r2SCAN ΔSCF on r2SCAN+rVV10 geometries predicts that a surface In atom (bonded to 3 O, and to Ru of the adsorbate; 0.7 Å below the adsorbate-free surface's top heavy atom) beside intact adsorbed RuCp2 on bare amorphous InGaZnO$_{4}$ substrate (0.86 nm⁻² coverage) (remark: its lab check passed, but had no case like this; one small patch, and a learned potential made the glass; a bond of the surface opens) has a core-level In 3d5/2 binding-energy shift (relative to the substrate's own line) of -0.39 eV, an initial-state part of the In 3d5/2 shift (relative to the substrate's own line) of -0.19 eV and a final-state (screening) part of the In 3d5/2 shift (relative to the substrate's own line) of -0.20 eV.